First-principles data

| crystal | space group | case | functional | result |
|---|---|---|---|---|
| tetragonal Eu$_2$STe | P4/mmm, tetragonal | - | PET-OMat-S (machine-learned potential) | C44 18.94 GPa; maximum phonon frequency at Γ (simulation cell) 148.7 cm-1 |
| tetragonal Fe$_4$PdPtNi$_2$ | P4/mmm, tetragonal | (1+1) SL | EAM (force field) | C44 82.78 GPa; polycrystalline Poisson's ratio ν (Hill average) 0.362; polycrystalline longitudinal sound velocity 4.434 km s⁻¹; transverse acoustic velocity v$_T$ in polycrystalline form 2.059 km s⁻¹; Debye temperature from elastic wave velocities 300.8 K |
| MoWRu4Co2 | P-6m2 | 1 + 1 superlattice | MACE-MPA-0 (machine-learned potential) | C44 94.12 GPa |
| Hg2 S1 Se1 Te2 Zn2 | P3m1, trigonal | superlattice, 1/1 stacking | SevenNet-0 (machine-learned potential) | C44 11.59 GPa |
| trigonal Pb$_2$MnSe$_2$Te | P3m1, trigonal | - | PET-OMat-S (machine-learned potential) | C44 25.88 GPa |
| hexagonal KSnSb | P6$_3$mc, hexagonal | - | DFT-LDA | C44 16.10 GPa; polycrystalline Poisson's ratio ν (Hill average) 0.259; polycrystalline longitudinal sound velocity 3.179 km s⁻¹; transverse acoustic velocity v$_T$ in polycrystalline form 1.813 km s⁻¹; Debye temperature from elastic wave velocities 184.4 K |
| Hg<sub>4</sub>SSe<sub>2</sub>Te | P3m1, #156 | superlattice, 1/1 stacking | Stillinger-Weber (force field) | C44 16.50 GPa; polycrystalline Poisson's ratio ν (Hill average) 0.348; polycrystalline longitudinal sound velocity 3.013 km s⁻¹; transverse acoustic velocity v$_T$ in polycrystalline form 1.455 km s⁻¹; Debye temperature from elastic wave velocities 159.3 K |
| rhombohedral lithium bismuthate | R$\bar{3}$c, rhombohedral | - | SevenNet-0 (machine-learned potential) | C44 59.05 GPa; maximum phonon frequency at Γ (simulation cell) 573.4 cm-1; polycrystalline Poisson's ratio ν (Hill average) 0.278; polycrystalline longitudinal sound velocity 4.915 km s⁻¹; transverse acoustic velocity v$_T$ in polycrystalline form 2.727 km s⁻¹; Debye temperature from elastic wave velocities 387.8 K |
| tetragonal KNaAu$_2$ | P4/mmm, tetragonal | - | GGA-PBE | C44 12.37 GPa; maximum phonon frequency at Γ (simulation cell) 164.2 cm-1 |
| trigonal Cd$_3$HgS$_2$Te$_2$ | P3m1, trigonal | - | Stillinger-Weber (force field) | C44 23.14 GPa; maximum phonon frequency at Γ (simulation cell) 348.9 cm-1; polycrystalline Poisson's ratio ν (Hill average) 0.290; polycrystalline longitudinal sound velocity 3.612 km s⁻¹; transverse acoustic velocity v$_T$ in polycrystalline form 1.963 km s⁻¹; Debye temperature from elastic wave velocities 212.1 K |
| HfTiNb2C2N2 | P3m1 | 1 + 1 superlattice | PET-OMAD-S (machine-learned potential) | C44 95.47 GPa; polycrystalline Poisson's ratio ν (Hill average) 0.285; polycrystalline longitudinal sound velocity 6.971 km s⁻¹; transverse acoustic velocity v$_T$ in polycrystalline form 3.824 km s⁻¹; Debye temperature from elastic wave velocities 576.0 K |
| rhombohedral Cd$_2$ZnHgS$_2$Se$_2$ | R3m, rhombohedral | (1+1) SL | Stillinger-Weber (force field) | C44 29.43 GPa; polycrystalline Poisson's ratio ν (Hill average) 0.278; polycrystalline longitudinal sound velocity 4.253 km s⁻¹; transverse acoustic velocity v$_T$ in polycrystalline form 2.359 km s⁻¹; Debye temperature from elastic wave velocities 267.2 K |